Calculated properties

According to PBEsol, NaCrO2 (space group C2/m) has a shortest distance from Na to its first shell of neighbours of 2.328 Å and a longest distance from Na to its first shell of neighbours of 2.342 Å.

According to r2SCAN, NaSb (space group P2_1/c) has a shortest distance from Na to its first shell of neighbours of 3.236 Å and a longest distance from Na to its first shell of neighbours of 3.572 Å.

At the PBE level, Na2IrO3 (space group C2/m) shows a shortest distance from Na to its first shell of neighbours of 2.288 Å and a longest distance from Na to its first shell of neighbours of 2.531 Å.